Simulation summary

| Formula | Symmetry | Case | Method | Remark | Result |
|---|---|---|---|---|---|
| pristine Ru(0001) | - | band of the skeletal bend at C bonded to O and W (mixed with the skeletal bend at C bonded to O, two Ru and W; skeletal bend at W bonded to five C and four Ru; the lower in wavenumber of 2 such; 2 modes per cell) at the reacting site after the step W(CO)6 → W(CO)5* + CO*, 1.0 nm² cell | r²SCAN+rVV10 | the product may have lower forms | participation of the named motion in the band 30 % |
| one Se atom on free-standing graphene with a single C vacancy whose 3 rim atoms are replaced by N | - | - | HSE06-D3(BJ) on r²SCAN+rVV10 geometries | barely checked against measurements | binding energy E_b at the lowest-energy site (with respect to the isolated atom, positive for binding) 1.60 eV |
| a Ga vacancy with added 3 H near the interface of amorphous SiO2 on amorphous InGaZnO4 | - | 2.6 Å into the amorphous InGaZnO4 from interface 1 | HISS | one site in one model; a metastable level in HSE06; the passivant doesn't stay bonded at the defect; includes a wider rearrangement of the stack; an unsure charge correction; the same calculation in HSE06 missed its lab check | defect level (+5/+4) above E_V of a-InGaZnO4 1.54 eV; defect level (+4/+2) above E_V of a-InGaZnO4 1.03 eV |
| NiSi2 | Fm-3m | neutral Ni vacancy | r²SCAN | not checked against measurements | E_form vs. elemental bulk Ni 2.50 eV |